Calculated properties

Formula  Symmetry  System  Functional  Remark  Result
Ta3Ir4Cu  Pmmm  -  PET-MAD-S 1.6 (machine-learned potential)  without LO-TO splitting  highest phonon wavenumber at q = 0 (without LO–TO splitting) 179 cm⁻¹
In2Ga2PAs3  P3m1  +2.4% uniaxial strain along [0001]  r2SCAN  -  lowest optical phonon frequency at Γ (imaginary shown as negative) 41.02 cm⁻¹